Calculated properties

Se5 Te1(100) surface (space group C2), slab thickness = 5.3 Å by PBEsol -> ionization potential 5.81 eV
Mg1 Se2 Zn1(11-20) surface (space group P3m1), slab thickness = 4.1 Å by PBE -> ionization potential 6.21 eV
InAlN2 (space group R3m), (11-20) surface, 8.3 Å film by LDA -> ionization potential 5.36 eV
strontium fluoride(010) surface (space group Pnma), slab thickness = 5.7 Å by HSE06@PBE -> ionization potential 9.17 eV; vs measured: SrF2 (Fm-3m): ionisation energy = 10.96 eV (printed as work function, Fermi energy plus half the gap)
layered hexagonal aluminum nitride(11-20) surface, slab thickness = 9.9 Å by HSE06 -> ionization potential 5.42 eV; vs measured: AlN (P63mc): ionisation energy = 9.5 eV (air-exposed epitaxial film, unchanged after sputter and anneal, synchrotron ARUPS)
InGaMgO4 (space group R3m), (11-20) surface, 5.0 Å film by r2SCAN -> ionization potential 5.98 eV
Ga2 In4 Se5 Te1 (space group Cm), two-dimensional crystal, 2L by r²SCAN+rVV10 (remark: doubtful) -> ionization potential 5.71 eV
As1 Ga1 In1 P1(11-20) surface (space group P3m1), slab thickness = 6.1 Å by HSEsol -> ionization potential 5.86 eV
BiOBr, Sn substituting for Bi in a sheet, 1 in 8 by PBEsol (remark: doubtful) -> ionization potential 6.02 eV
rutile GeO2 (space group P42/mnm), (101) surface, 7.3 Å film by r2SCAN -> ionization potential 7.60 eV
GaAlNP (space group P3m1), (11-20) surface, 8.7 Å film by PBEsol -> ionization potential 5.00 eV
diamond cubic silicon(001) surface, 8.2 Å thick hydrogen-passivated film by HSE06@PBE -> ionization potential 5.52 eV